Simulation summary

compound & system & functional & remark & result \\
\hline
CH3NC(CH3)(O)NCH3 adsorbed on the Ru(10-11) surface & - & rev-vdW-DF2 & - & shortest bond from adsorbate N to surface Ru 2.08 Å; shortest bond from adsorbate O to surface Ru 2.06 Å; longest C-N bond length within the adsorbate 1.50 Å; C-C bond length within the adsorbate 1.52 Å; C-O bond length within the adsorbate 1.42 Å \\
SiMe2(NMe2)2 adsorbed on bare RuO2(110) & coverage 0.85 per nm², intact & rev-vdW-DF2 & at best metastable, as a reacted form is lower in r2SCAN+rVV10 & shortest bond from adsorbate N to surface Ru 2.34 Å \\
clean RuAl(110) with adsorbed N2 & coverage 1.00 per nm², intact & vdW-DF2 & - & shortest bond from adsorbate N to surface Ru 2.04 Å \\